Computed values

| Crystal | Symmetry | Theory | Average v$_F$ [10⁵ m/s] | Largest atomic spin magnetic moment [μB] |
|---|---|---|---|---|
| rhombohedral CoCu | #166 | PBEsol | 3.420 | 1.579 |